Simulation summary

polar orthorhombic (Pca21) HfO2 with Pb on 3.12% of the cation sites and compensating vacancies on 1.56% of the O sites, stress-free, one quasi-random Hf31PbO63 cell by r²SCAN+rVV10 => crystal volume per cation-sublattice site 33.28 Å3, ⟨δ_polar⟩ of the anions from fluorite sites 0.285 Å
tetragonal (P42/nmc) phase of ZrO2 doped with Mg on 6.25% of cation sites, with 3.12% of the O sites vacant for charge compensation, clamped to the polar phase's (111) plane at -2% biaxial strain, in its own lowest orientation, one quasi-random Zr30Mg2O62 cell by r²SCAN+rVV10 => crystal volume per cation-sublattice site 33.07 Å3, average in-plane stress (positive = tensile, negative = compressive) -2.5 GPa
polar orthorhombic (Pca21) Hf0.25Zr0.75O2 with uncompensated vacancies on 3.12% of the O sites, stress-free, one quasi-random Zr24Hf8O62 cell, lowest unconstrained path found for polarization reversal in 32 formula units by r²SCAN+rVV10 => average volume per cation in the transition-state structure 33.65 Å3, calculated electronic band gap (at the transition state) 1.24 eV
polar orthorhombic (Pca21) ZrO2 with Sc on 6.25% of the cation sites, compensating vacancies on 1.56% of the O sites and uncompensated vacancies on 3.12% of the O sites, stress-free, one quasi-random Zr30Sc2O61 cell by r²SCAN+rVV10 => crystal volume per cation-sublattice site 33.77 Å3, ⟨δ_polar⟩ of the anions from fluorite sites 0.276 Å
Pca21-phase ZrO2 doped with 12.5% Al and 6.25% Ge (cation-site basis) and containing 3.12% compensating O vacancies (O-site basis), stress-free, one quasi-random Zr26Al4Ge2O62 cell by r²SCAN+rVV10 (remark: the polar phase is strongly distorted) => crystal volume per cation-sublattice site 33.39 Å3, ⟨δ_polar⟩ of the anions from fluorite sites 0.145 Å
polar orthorhombic Hf0.5Zr0.5O2 (space group 29) with cation-site Zn at 3.12% and compensating O vacancies on 1.56% of the O sublattice, stress-free, one quasi-random Zr16Hf15ZnO63 cell by r²SCAN+rVV10 => crystal volume per cation-sublattice site 33.52 Å3, ⟨δ_polar⟩ of the anions from fluorite sites 0.271 Å
polar o-phase of ZrO2 (space group Pca2_1) doped with Nb at 12.5% of cation sites and charge-balanced by vacancies on 3.12% of cation sites, stress-free, one quasi-random Zr27Nb4O64 cell, lowest unconstrained path found for polarization reversal in 32 formula units by r²SCAN+rVV10 => average volume per cation in the transition-state structure 33.85 Å3, calculated electronic band gap (at the transition state) 3.59 eV
lanthanum- and fluorine-doped Hf0.5Zr0.5O2 in the nonpolar Pbcn o-phase (6.25% of cation sites and 3.12% of anion sites, respectively), stress-free, one quasi-random Hf15Zr15La2O62F2 cell by r²SCAN+rVV10 => crystal volume per cation-sublattice site 37.23 Å3
beryllium-substituted zincblende Al0.75Sc0.25N with a cation-site dopant fraction of 18.8% balanced by vacancies at 6.25% of the nitrogen positions, stress-free, one quasi-random Al27Sc12Be9N45 cell by r²SCAN+rVV10 => crystal volume per cation-sublattice site 21.37 Å3
B1-phase Al0.75Sc0.25N with Lu occupying 8.33% of cation sites, stress-free, one quasi-random Al32Sc12Lu4N48 cell by r²SCAN+rVV10 => crystal volume per cation-sublattice site 19.06 Å3
Y-doped wurtzite AlN with Y on 50% of cation sites, stress-free, one quasi-random Al24Y24N48 cell, lowest unconstrained path found for polarization reversal in 48 formula units by r²SCAN+rVV10 => average volume per cation in the transition-state structure 27.67 Å3, c/a ratio at the transition state 1.441, calculated electronic band gap (at the transition state) 2.43 eV
Y-doped wurtzite Al0.83Sc0.17N with Y on 8.33% of cation sites, stress-free, one quasi-random Al36Sc8Y4N48 cell, lowest unconstrained path found for polarization reversal in 48 formula units by r²SCAN+rVV10 => average volume per cation in the transition-state structure 23.30 Å3, c/a ratio at the transition state 1.556, calculated electronic band gap (at the transition state) 3.33 eV